Computed values

ThFeAsN (space group P4/nmm) by r2SCAN meta-GGA → total magnetic moment per atom 0.00 μB per atom
CaPrNi2O6 (space group R32) by r2SCAN meta-GGA (remark: 4f moments left out) → total magnetic moment per atom 0.10 μB per atom
NaLiCu2O4 (space group P-1) by r2SCAN meta-GGA → total magnetic moment per atom 0.00 μB per atom
Ca3(PO4)2 (space group R-3) by r2SCAN meta-GGA → total magnetic moment per atom 0.00 μB per atom
lithium metaborate (LiBO₂) (space group C2) by r2SCAN+rVV10 → total magnetic moment per atom 0.00 μB per atom
Bi12TiO20 (space group I23) by r2SCAN meta-GGA → total magnetic moment per atom 0.00 μB per atom
RhTe6Cl3 (space group R-3c) by r2SCAN+D4 → total magnetic moment per atom 0.00 μB per atom
MgBe₂P₂ (space group P-3m1) by r2SCAN+rVV10 → total magnetic moment per atom 0.00 μB per atom
Mg₂CuAl₃ (space group R-3m) by r2SCAN meta-GGA → total magnetic moment per atom 0.00 μB per atom
CaSmCuCoO₆ (space group Cm) by r2SCAN meta-GGA (remark: 4f moments left out) → total magnetic moment per atom 0.30 μB per atom
Tl₄SrV₂O₈ (space group I4₁/a) by r2SCAN+rVV10 → total magnetic moment per atom 0.00 μB per atom
Hf₂CoCuSn₂ (space group P-42c) by r2SCAN meta-GGA → total magnetic moment per atom 0.00 μB per atom
SrHfN₂ (space group P4/nmm) by r2SCAN meta-GGA → total magnetic moment per atom 0.00 μB per atom
Co₃RhGe₄ (space group R3) by r2SCAN meta-GGA → total magnetic moment per atom 0.00 μB per atom
Sr2Mg3Zn (space group P63/mmc) by r2SCAN meta-GGA → total magnetic moment per atom 0.00 μB per atom
barium iodide (BaI₂) (space group Fm-3m) by r2SCAN+rVV10 → total magnetic moment per atom 0.00 μB per atom
LiBeP (space group P6₃mc) by DFT (PBEsol) → total magnetic moment per atom 0.00 μB per atom
AcGaO₃ (space group Cm) by r2SCAN+rVV10 → total magnetic moment per atom 0.00 μB per atom
Rb2CdTiSe4 (space group Fddd) by r2SCAN meta-GGA → total magnetic moment per atom 0.00 μB per atom
Ba₃Nb₆Si₄O₂₆ (space group P-62m) by r2SCAN meta-GGA → total magnetic moment per atom 0.00 μB per atom
CsInF₄ (space group P4/mbm) by r2SCAN meta-GGA → total magnetic moment per atom 0.00 μB per atom
Pb₅Bi₂ (space group R-3m) by r2SCAN+rVV10 → total magnetic moment per atom 0.00 μB per atom
rock-salt yttrium nitride (space group Fm-3m) by r2SCAN meta-GGA → total magnetic moment per atom 0.00 μB per atom
CaSiP₂ (space group P2₁2₁2₁) by r2SCAN meta-GGA → total magnetic moment per atom 0.00 μB per atom
CaTi₂N₃ (space group P-3m1) by r2SCAN meta-GGA → total magnetic moment per atom 0.00 μB per atom
NaLi2BN2 (space group I4/mmm) by HSE06 hybrid DFT → total magnetic moment per atom 0.00 μB per atom
Pb₂BeTeO₆ (space group Fm-3m) by r2SCAN meta-GGA → total magnetic moment per atom 0.00 μB per atom
zirconium silicon telluride (ZrSiTe) (space group P-6m2) by r2SCAN+rVV10 → total magnetic moment per atom 0.00 μB per atom
MnFe7 (space group R-3m) by r2SCAN meta-GGA → total magnetic moment per atom 2.78 μB per atom
Rb₂SiH₆ (space group Fm-3m) by r2SCAN meta-GGA → total magnetic moment per atom 0.00 μB per atom
CsRh₃PbS₂ (space group R-3m) by DFT (PBEsol) → total magnetic moment per atom 0.00 μB per atom
TiReTc (space group Cmcm) by DFT (PBEsol) → total magnetic moment per atom 0.00 μB per atom